Simulation summary

Crystal  Space group  Case  Method  Site spin magnetisation (Voronoi-cell integration) [electrons]
elemental silicon (Si)  -  hydrogen in an interstitial position complexed with iron in an interstitial position, charge 0, spin 3/2, about Cs symmetry, nucleus: Si with 4 Si at 2.34 to 2.42 Å and 1 Fe at 2.49 Å, 2.49 Å from the atom with the most spin  DD-PBE0 on HSE06 geometries  0.043
monoclinic hafnium(IV) oxide  P21/c, #14  oxygen–hafnium divacancy, charge -3, spin 1/2, on the O site with 3 Hf at a mean 2.08 Å, about C1 symmetry, nucleus: Hf with 6 O at 2.04 to 2.24 Å, 3.38 Å from the atom with the most spin  DD-PBE0 on HSE06 geometries  0.279
4H-carborundum  P63mc, #186  indium replacing silicon, 4H polytype, charge 0, spin 1/2, on the hexagonal site of Si, about C1 symmetry, nucleus: Si with 4 C at 1.86 to 1.90 Å, 1.86 Å from the atom with the most spin  r2SCAN on HSE06 geometries  0.007
beta-trisilicon tetranitride  -  nitrogen monovacancy, charge -2, spin 1/2, on the N site with 3 Si at a mean 1.74 Å, about Cs symmetry, nucleus: Si with 4 N at 1.71 to 1.75 Å, 5.19 Å from the atom with the most spin, mean of 2 alike  PBEsol on HSE06 geometries  0.016